First-principles data

C$_{\mathrm{i}}$ in β-gallium sesquioxide (charge +2, C1 symmetry, local vibrational mode: the 3rd highest of 3) was studied in DFT-r2SCAN (remark: its lab check passed, but had no case like this; may lie within the host's longitudinal optical band), where its harmonic isotopic shift Δν relative to ¹²C on ¹³C labeling of the defect's C atom equals -5.3 cm-1.
Within DFT-r2SCAN, a H$_{\mathrm{i}}$-Si$_{\mathrm{Hf}}$ pair in ferroelectric orthorhombic hafnium(IV) oxide (charge -1, C1 symmetry, local vibrational mode: the 5th highest of 6, mainly a stretch of O-Si) (remark: its lab check passed, but had no case like this) is found to have an isotopic shift Δν in the harmonic approximation (³⁰Si relative to ²⁸Si at the Si atom of the defect) of -7.1 cm-1 and a ¹⁶O → ¹⁸O isotope shift of the harmonic frequency for an O atom 1.66 Å from the defect Si atom of -29.5 cm-1.
Within DFT-r2SCAN, N on Se's site next to Nb on W's site in 2H-WSe2 (P63/mmc) (2H polytype, at the measured lattice, charge 0, Cs symmetry, local vibrational mode: the highest of 3) is found to have an isotopic shift in harmonic frequency on replacing the defect's ¹⁴N with ¹⁵N of -19.6 cm-1.
P on Si's site next to interstitial C in 4H-SiC (P63mc) (4H polytype, charge +1, Cs symmetry, local vibrational mode: the 2nd highest of 4, mainly a stretch of C-P) was studied in DFT-r2SCAN (remark: the ground state's spin is unsure), where its ¹²C→¹³C isotope shift of the harmonic frequency for one C atom 1.36 Å from the defect's C equals -30.4 cm-1.
Within DFT-r2SCAN, a H$_{\mathrm{i}}$-Mg$_{\mathrm{Zn}}$ pair in zinc monoxide (charge +1, Cs symmetry, local vibrational mode: the 4th highest of 7 found about its light atoms) (remark: its lab check passed, but had no case like this; may lie within the host's longitudinal optical band) is found to have a harmonic isotopic frequency shift on replacing ²⁴Mg with ²⁶Mg at the defect's Mg site of -5.4 cm-1.
Within DFT-r2SCAN, an O$_{\mathrm{i}}$-C$_{\mathrm{Si}}$ pair in low quartz (silicon(IV) oxide) (charge +1, C1 symmetry, local vibrational mode: the highest of 2) (remark: its lab check passed, but had no case like this) is found to have a harmonic isotopic shift Δν relative to ¹²C on ¹³C labeling of the defect's C atom of -39.4 cm-1 and a ¹⁶O → ¹⁸O isotope shift of the harmonic frequency for an O atom 1.28 Å from the defect C atom of -17.0 cm-1.
A C$_{\mathrm{i}}$-C$_{\mathrm{i}}$ pair in elemental silicon (charge -1, C2h symmetry, local vibrational mode: the 2nd highest of 5, shared by the defect's C and C) was studied in DFT-r2SCAN, where its harmonic isotopic shift Δν of the doubly labelled ¹³C₂ defect relative to the ¹²C₂ defect equals -34.6 cm-1 and its Δω$_{harm}$ (²⁸Si→³⁰Si, one Si at 1.78 Å from defect C) equals -2.7 cm-1.
Within DFT-r2SCAN, N$_{\mathrm{i}}$ in cubic carbon (#227) (charge +1, C2 but nearly C2v symmetry, local vibrational mode: the highest of 3, mainly a stretch of C-N) is found to have an isotopic shift in harmonic frequency on replacing the defect's ¹⁴N with ¹⁵N of -30.6 cm-1 and a change in harmonic vibrational frequency when carbon-13 replaces one carbon-12 atom 1.25 Å from the defect's nitrogen of -35.7 cm-1.
Within DFT-r2SCAN, a Ti$_{\mathrm{Si}}$-B$_{\mathrm{Si}}$ pair in beta-trisilicon tetranitride (#176) (charge -1, Cs symmetry, local vibrational mode: the 2nd highest of 3, in a phonon gap) (remark: its lab check passed, but had no case like this) is found to have a harmonic vibrational frequency shift on substituting ¹⁰B for the defect's ¹¹B of 8.4 cm-1.
Within DFT-r2SCAN, Si$_{\mathrm{Ga}}$ in gallium mononitride (charge +1, C3v symmetry, local vibrational mode: the 5th highest of 5, in a phonon gap) (remark: its lab check passed, but had no case like this) is found to have an isotopic shift Δν in the harmonic approximation (³⁰Si relative to ²⁸Si at the Si atom of the defect) of -5.6 cm-1 and a Δω$_{harm}$ (¹⁴N → ¹⁵N at an N site 1.79 Å from the defect Si) of -1.8 cm-1.
Within DFT-r2SCAN, Al on Ga's site next to Si on Ga's site in InGaZnO4 (P2/m) (Ga and Zn ordered in rows, charge +1, C1 but nearly Cs symmetry, local vibrational mode: the 4th highest of 6) (remark: its lab check passed, but had no case like this) is found to have an isotopic shift Δν in the harmonic approximation (³⁰Si relative to ²⁸Si at the Si atom of the defect) of -1.3 cm-1.
N$_{\mathrm{O}}$ in sapphire (aluminum(III) oxide) (charge -1, C2 symmetry, local vibrational mode: the only one) was studied in DFT-r2SCAN (remark: its lab check passed, but had no case like this), where its isotopic shift in harmonic frequency on replacing the defect's ¹⁴N with ¹⁵N equals -23.5 cm-1.
A H$_{\mathrm{i}}$-F$_{\mathrm{i}}$ pair in bixbyite diindium trioxide (charge 0, C1 symmetry, local vibrational mode: the 2nd highest of 6, a bend or wag of H across its bond to O) was studied in DFT-r2SCAN, where its ¹⁶O → ¹⁸O isotope shift of the harmonic frequency for an O atom 0.98 Å from the defect H atom equals -2.0 cm-1.
Within DFT-r2SCAN, B$_{\mathrm{In}}$ in indium monophosphide (charge 0, Td symmetry, local vibrational mode: the 2nd highest of 2, 3-fold degenerate, in a phonon gap) (remark: its lab check passed, but had no case like this) is found to have a harmonic vibrational frequency shift on substituting ¹⁰B for the defect's ¹¹B of 1.1 cm-1.
A Si$_{\mathrm{Hf}}$-C$_{\mathrm{O}}$ pair in monoclinic ordered Hf$_{0.5}$Zr$_{0.5}$O$_{2}$ (#7) (polar orthorhombic phase, Hf and Zr in alternate (001) planes, charge +4, at a 4-fold site of O, C1 symmetry, local vibrational mode: the 3rd highest of 5, mainly a stretch of O-Si) was studied in DFT-r2SCAN (remark: its lab check passed, but had no case like this), where its isotopic shift Δν in the harmonic approximation (³⁰Si relative to ²⁸Si at the Si atom of the defect) equals -9.5 cm-1 and its ¹⁶O → ¹⁸O isotope shift of the harmonic frequency for an O atom 1.66 Å from the defect Si atom equals -33.4 cm-1.
P on Si's site next to a vacancy of Hf in HfSiO4 (I41/amd) (charge -1, C1 symmetry, local vibrational mode: the highest of 2 found about its light atoms, mainly a stretch of O-P) was studied in DFT-r2SCAN (remark: its lab check passed, but had no case like this; further local modes may be missing; may lie within the host's longitudinal optical band), where its ¹⁶O → ¹⁸O isotope shift of the harmonic frequency for an O atom 1.50 Å from the defect P atom equals -22.4 cm-1.